Simulation summary

According to HSE06, a W_Au center in L12 Au3Cu (1 of 24 replaced) has an electronic DOS in a window of about ±0.4 eV centered on the Fermi energy of 0.314 states/eV per atom.